Calculated properties

C14 TbMg2 / DFT (r2SCAN) / elastic constant (C11): 79.0 GPa / elastic constant (C12): 31.1 GPa / elastic constant (C13): 22.9 GPa / elastic constant (C33): 86.9 GPa / elastic constant (C44): 20.4 GPa
MnIr2 (space group Pnma) / DFT (r2SCAN) / elastic constant (C11): 463 GPa / elastic constant (C12): 130 GPa / elastic constant (C13): 154 GPa / elastic constant (C22): 469 GPa / elastic constant (C23): 146 GPa / elastic constant (C33): 456 GPa